An O atom (bonded to 1 In and 2 Ga; 3.66 Å from the defect) at an O vacancy (charge 0; the missing O was bonded to 2 In and 1 Zn; nearest metals In at 1.6 Å, In at 1.9 Å, Zn at 3.4 Å, Zn at 3.4 Å and Zn at 3.5 Å) in amorphous InGaZnO4 of low density (5.53 g/cm³) was studied in r²SCAN (remark: such values missed their lab check; a learned potential made the glass), where its quadrupole coupling C_Q of ¹⁷O equals 5.61 MHz and its field-gradient asymmetry η equals 0.05.